* hydroxylated α-Al₂O₃(0001) surface with 15.3 bridging OH groups per nm², F atom (bonded to Hf; accepting an H bond from O; one of 3 alike) of intact adsorbed HfF4, adsorbed at a surface density of 0.73 × 10¹⁴ per cm²: r2SCAN+rVV10 bond length F-Hf 1.97 Å, hydrogen-bond length from H to its acceptor (accepted from O) 1.74 Å, height above the adsorbate-free surface's top heavy atom 2.1 Å
* amorphous HfO₂ surface at a coverage of 6.7 OH per nm², F atom (bonded to Hf, and to Hf of the surface; one of 3 alike) of intact adsorbed HfF4, adsorbed at a surface density of 0.84 × 10¹⁴ per cm²: r2SCAN+rVV10 (remark: one small patch, and a learned potential made the glass) bond length F-Hf 2.10 Å, bond length F-Hf (to the surface) 2.21 Å, height above the adsorbate-free surface's top heavy atom -1.6 Å
* hafnon (HfO₄Si), F(O)-V(O) complex, Cs geometry, charge q = -2: RPBE at r2SCAN's lattice bond length F-Hf (the shortest at the defect) 2.094 Å